Q: What does HSEsol give for the (10-11) surface of TaNiSi (R-3m) (13.2 Å film)?
A: The work function is 4.85 eV.

Q: What does DFT-HSE06 give for the (010) Au4Ba3 surface (#71) (11.7 Å thick film)?
A: The work function is 2.54 eV.

Task: estimate the PBEsol+U+SOC result for the (001) Al2NiTb surface (#63) (6.8 Å thick film).
Answer: work function 3.92 eV

Q: What does DFT-HSE06 give for the (11-20) surface of SrMgAuAg (R3m) (9.4 Å film)?
A: The work function is 3.41 eV.

Task: estimate the DFT-PBEsol result for the (110) Nb5W4 surface (#139) (13.7 Å thick film).
Answer: work function 4.65 eV

Task: estimate the DFT-r2SCAN result for a (111)-oriented film of TiAl3 (titanium trialuminide) (about 11 Å thick, with cobalt in place of the outermost aluminum).
Answer: work function 4.11 eV

Q: What does TM give for the (001) surface of Au5Cu2 (C2/c) (10.9 Å film) (remark: doubtful: the cells may differ in a second way, such as a distortion that only some of them made, so their differences needn't come from the stated change)?
A: The work function is 4.97 eV.

Q: What does DFT-HSE06 give for a (001)-oriented film of CaGe4In2Ir4 (thickness: approx. 13 Å, indexing: ordered cell, substitution: Si for outermost Ge)?
A: The work function is 5.00 eV.

Task: estimate the DFT-r2SCAN result for a (001)-oriented film of SnZr3 (about 10 Å thick, with aluminum in place of the outermost tin).
Answer: work function 3.99 eV

Task: estimate the optB88-vdW result for the (11-20) S3Sr2Y surface (#164) (8.1 Å thick film).
Answer: work function 2.55 eV

Q: What does DFT-r2SCAN give for the (110) Al4MnPd3 surface (#123) (10.5 Å thick film) (remark: doubtful)?
A: The work function is 4.75 eV.

Task: estimate the DFT-r2SCAN result for the (110) CuGaZr surface (#216) (8.4 Å thick film).
Answer: work function 3.94 eV

Task: estimate the DFT-r2SCAN result for the (110) Pd3Te2 surface (#63) (11.1 Å thick film).
Answer: work function 4.78 eV

Task: estimate the DFT-PBEsol result for a (100)-oriented film of CuFeSb (about 8 Å thick, with manganese in place of the outermost copper).
Answer: work function 4.19 eV

Q: What does DFT-PBEsol give for the (100) Cu2Si2Zr surface (#139) (11.2 Å thick film)?
A: The work function is 4.69 eV.

Task: estimate the DFT-PBEsol result for a (100)-oriented surface of CeGaO3 (cerium gallate) (#62) (8.2 Å thick film).
Answer: work function 3.26 eV

Task: estimate the DFT-HSE06 result for the (010) Bi2InSbTe6 surface (#44) (12.7 Å thick film) (remark: doubtful: the cells may differ in a second way, such as a distortion that only some of them made, so their differences needn't come from the stated change).
Answer: work function 4.43 eV

Q: What does r²SCAN+SOC give for the (111) In2NTi6 surface (#225) (14.3 Å thick film)?
A: The work function is 4.54 eV.

Q: What does WC give for the (110) Ga4MnRu5 surface (#123) (8.4 Å thick film)?
A: The work function is 4.62 eV.

Q: What does v2-sregTM give for the (110) CdZr surface (#129) (6.5 Å thick film)?
A: The work function is 3.78 eV.

Q: What does DFT-HSE06 give for the (110) FeNbRu2 surface (#123) (6.6 Å thick film) (remark: doubtful)?
A: The work function is 4.61 eV.

Q: What does DFT-PBEsol give for the (100) AgAu2In surface (#119) (8.2 Å thick film)?
A: The work function is 4.57 eV.

Q: What does DFT-HSE06 give for the (110) surface of Ca3Al2Ge4 (C2/m) (7.7 Å film) (remark: doubtful)?
A: The work function is 3.37 eV.

Task: estimate the DFT (LDA) result for the (100) AgGa2Rh2 surface (#127) (14.2 Å thick film).
Answer: work function 4.79 eV

Q: What does DFT (LDA) give for a (001)-oriented film of AuIn (about 13 Å thick, with tin in place of the outermost indium)?
A: The work function is 4.70 eV.

Q: What does DFT-HSE06 give for the (10-10) surface of Pd6Ge2As (P-62m) (5.9 Å film)?
A: The work function is 4.51 eV.

Task: estimate the rVV10 result for a 2D form of CuMnTe3Y (#63) (1L nanosheet) (remark: doubtful).
Answer: work function 4.57 eV

Task: estimate the DFT-HSE06 result for the (10-10) surface of Sc3Zn4Si2 (P-62m) (22.2 Å film).
Answer: work function 3.38 eV

Q: What does DFT-PBEsol give for a neutral Nb vacancy (site 1 of 3) in a sheet of Nb3WSe8 (36-atom cell)?
A: The work function is 5.37 eV.

Task: estimate the DFT-PBEsol result for a (10-10)-oriented film of As2CuZr6 (thickness: approx. 13 Å, indexing: ordered cell, substitution: Hf for outermost Zr).
Answer: work function 3.80 eV

Task: estimate the DFT-PBEsol result for a (10-10) film of SnAs (about 10 Å thick, with Sb for the outermost As).
Answer: work function 4.50 eV

Q: What does DFT-HSE06 give for the (100) surface of VPt7 (I4/mmm) (7.8 Å film) (remark: doubtful)?
A: The work function is 5.34 eV.